GeNbTe3 in P3m1 by r²SCAN+D4 => compression modulus 32 GPa